Simulation summary

clean rhodium (111) surface, tricarbonyl(trimethylenemethane)ruthenium adsorbed on a full inhibitor layer of (dimethylamino)trimethylsilane (bound by SiMe3(NMe2) → SiC5H14N* + ½ H2; 2.0 per nm²), lateral cell area: 0.99 nm²
functional: r2SCAN+rVV10
remark: not checked against measurements; r2SCAN+rVV10's magnetism here may be an artefact
adsorption energy for molecular (undissociated) adsorption, negative if favorable: -0.80 eV

clean ruthenium (0001) surface, reaction [C5HF6O2]* + Ru(tmm)(CO)3 → [C5HF6O2]Ru(tmm)(CO)2* + CO (Ru(tmm)(CO)3 = tricarbonyl(trimethylenemethane)ruthenium) at a full inhibitor layer of hexafluoroacetylacetone (enol) (bound by Hhfac → C5HO2F6* + ½ H2; 2.5 per nm²), 1.57 nm² supercell, gas pressure 10 Pa
functional: transition-state theory on rev-vdW-DF2//r2SCAN+rVV10
remark: not checked against measurements; from a constrained structure, not a true saddle; with estimated vibrations
lg(k/s⁻¹) for the reaction starting from the adsorbed state, 250 °C: -14.8